DFT results

| compound | system | method | remark | A$_{iso}$(²⁹Si) [MHz] | A$_{dip}$(²⁹Si) (A∥ = A$_{iso}$ + 2A_dip) [MHz] |
|---|---|---|---|---|---|
| 4H-SiC | chlorine-arsenic pair (Cl$_{\mathrm{C}}$–As$_{\mathrm{Si}}$), 4H polytype, charge +1, spin 1/2, on the hexagonal site of C and the hexagonal site of Si, about Cs symmetry, nucleus: Si with 3 C at 1.83 Å and 1 Cl at 2.45 Å, with the most spin | PBEsol on HSE06 geometries | the isotropic part lacks core polarization | -72.9 | -34.7 |
| Si | sulfur-platinum pair (S$_{\mathrm{Si}}$–Pt$_{\mathrm{Si}}$), charge 0, spin 1, about C3v symmetry, nucleus: Si with 4 Si at 2.36 Å, 7.7 Å from the atom with the most spin, mean of 6 alike | DD-PBE0 on HSE06 geometries | the ground state is unsure; sensitive to the k-mesh; rough, as it's sensitive to the k-mesh; the isotropic part lacks core polarization | -3.17 | -0.86 |